{"compound": "BaMnO₃", "space_group": "P4mm", "method": "r2SCAN+U", "formation energy per atom [eV/atom]": -2.40}
{"compound": "BaCeN₂", "space_group": "P6₃/mmc", "method": "r²SCAN", "total magnetic moment per atom [Bohr magnetons per atom]": 0.00}
{"compound": "Ti₂Nb₂CuZn", "space_group": "Pmma", "method": "r²SCAN", "density [g/cm3]": 7.14, "cohesive energy (E_coh) [eV/atom]": 4.67, "DOS at EF [per eV per atom]": 0.857}
{"compound": "WTeSe", "space_group": "P-3m1", "method": "r2SCAN+D4", "density [g/cm3]": 9.29, "decomposition energy ΔEd (compound minus competing phases) [meV/atom]": 50}
{"compound": "K2ZnO2", "space_group": "Ibam", "method": "an optimally tuned hybrid (PBE-based)", "optimally tuned short-range exact-exchange fraction [%]": 26.1, "spread of the Wannier function used for tuning [Å²]": 1.30}
{"compound": "HS–Si–NH–Si–Br dimers at +0.5% strain", "method": "VASP (PBE, half hole)", "N 1s binding energy shift [eV]": -1.33, "Si 2p chemical shift for the right-hand atom [eV]": 1.06}
{"compound": "Be-ZIF with Cl at the 2-position and H at the 4- and 5-positions of the linker", "method": "Our DFT code (PBE-D4)", "bulk modulus under uniform strain [GPa]": 14.7, "index of refraction": 1.423, "ε_static": 2.21}
{"compound": "NiHf2S6", "space_group": "P-3m1", "method": "r2SCAN+rVV10", "formation energy per atom [eV/atom]": -1.27}